Simulation summary

PBEsol run on Ge3Si (space group P-6m2), +2% uniaxial strain along [0001] finished: strain energy E_s = 4.243 meV per atom, axial stress under uniaxial loading (tensile positive) = 3.089 GPa
PBE run on Si₂GeSn (space group Pm), +1.5% biaxial strain in the (010) plane finished: strain energy E_s = 4.838 meV per atom, ⟨σ_∥⟩ (tension positive) = 2.016 GPa
PBEsol run on GeSiO₄ (space group C222₁), -0.5% biaxial strain in the (010) plane finished: strain energy E_s = 0.102 meV per atom, ⟨σ_∥⟩ (tension positive) = -0.221 GPa
LDA run on Rb₂CsScF₆ (space group I4/m), -2.4% biaxial strain in the (110) plane finished: strain energy E_s = 5.966 meV per atom, ⟨σ_∥⟩ (tension positive) = -2.201 GPa
EAM (force field) run on CoNi₃ (space group R-3m), +3% biaxial strain in the (0001) plane, other dimensions held finished: strain energy E_s = 20.29 meV per atom, ⟨σ_∥⟩ (tension positive) = 9.969 GPa
MACE-MPA-0 (machine-learned potential) run on iron palladium (space group R-3m), -1% biaxial strain in the (0001) plane finished: strain energy E_s = 3.122 meV per atom, ⟨σ_∥⟩ (tension positive) = -3.649 GPa
PBE+D3 run on Na₃ClI₂ (space group P-3m1), +1.5% biaxial strain in the (0001) plane finished: strain energy E_s = 1.199 meV per atom, ⟨σ_∥⟩ (tension positive) = 0.483 GPa
PET-OMAD-S (machine-learned potential) run on tetragonal strontium dicarbide (space group I4/mmm), +3% uniaxial strain along [110], other dimensions held finished: strain energy E_s = 4.720 meV per atom, axial stress under uniaxial loading (tensile positive) = 2.542 GPa
SevenNet-0 (machine-learned potential) run on SnSi2O6 (space group C2/c), +0.5% biaxial strain in the (100) plane finished: strain energy E_s = 0.414 meV per atom, ⟨σ_∥⟩ (tension positive) = 1.042 GPa
PW91 run on Mg₄SeTe₃ (space group P3m1), -0.5% biaxial strain in the (0001) plane finished: strain energy E_s = 0.366 meV per atom, ⟨σ_∥⟩ (tension positive) = -0.348 GPa
PBE run on Ba3HfTi2O9 (space group P4mm), -2.4% biaxial strain in the (001) plane (remark: doubtful) finished: strain energy E_s = 11.53 meV per atom
MACE-MPA-0 (machine-learned potential) run on PdNiGe (space group P4/nmm), +3% biaxial strain in the (001) plane finished: strain energy E_s = 15.21 meV per atom, ⟨σ_∥⟩ (tension positive) = 5.572 GPa
PBE run on CdMgSSe (space group P3m1), +1.5% biaxial strain in the (0001) plane, other dimensions held finished: strain energy E_s = 3.666 meV per atom, ⟨σ_∥⟩ (tension positive) = 1.601 GPa
r2SCAN run on Ti₆CN₅ (space group P2/m), +1.5% uniaxial strain along [010] finished: strain energy E_s = 2.961 meV per atom, axial stress under uniaxial loading (tensile positive) = 6.914 GPa
GFN1-xTB (tight binding) run on Al₄P₂AsSb (space group Pmm2), -3% biaxial strain in the (010) plane, other dimensions held finished: strain energy E_s = 21.11 meV per atom, ⟨σ_∥⟩ (tension positive) = -5.530 GPa
PBE run on gallium(II) sulfide, 2D sheet, +1.5% biaxial strain in its plane finished: strain energy E_s = 3.430 meV per atom, mean normal membrane stress (tension positive) = 1.417 N/m
LDA run on zinc-blende mercuric selenide, +0.75% biaxial strain in the (001) plane finished: strain energy E_s = 0.308 meV per atom, ⟨σ_∥⟩ (tension positive) = 0.261 GPa
MACE-MPA-0 (machine-learned potential) run on LiAgClBr (space group P4/mmm), -1.2% biaxial strain in the (100) plane finished: strain energy E_s = 0.906 meV per atom, ⟨σ_∥⟩ (tension positive) = -0.548 GPa
PBE+D3(BJ) run on WSnS₄ (space group Pmma), -0.5% uniaxial strain along [010] finished: strain energy E_s = 0.188 meV per atom, axial stress under uniaxial loading (tensile positive) = -0.715 GPa
PET-MAD-S 1.6 (machine-learned potential) run on PbSnSTe (space group C2/m), -1% uniaxial strain along [010] finished: strain energy E_s = 0.429 meV per atom, axial stress under uniaxial loading (tensile positive) = -0.462 GPa
PET-MAD-S 1.6+D3(BJ) (machine-learned potential) run on NaH₄N₃C₃O₄ (space group P-1), -1% uniaxial strain along [001] finished: strain energy E_s = 0.223 meV per atom, axial stress under uniaxial loading (tensile positive) = -0.837 GPa
PET-OMAD-S (machine-learned potential) run on WMo (space group P2/m), +3% biaxial strain in the (001) plane finished: strain energy E_s = 35.13 meV per atom, ⟨σ_∥⟩ (tension positive) = 11.86 GPa
r2SCAN run on Nb2CN (space group P4/mmm), +1% biaxial strain in the (001) plane (remark: doubtful) finished: strain energy E_s = 4.514 meV per atom
PET-OMat-S (machine-learned potential) run on In₆Se₇ (space group P2₁/m), +1.6% uniaxial strain along [010] finished: strain energy E_s = 1.094 meV per atom, axial stress under uniaxial loading (tensile positive) = 0.795 GPa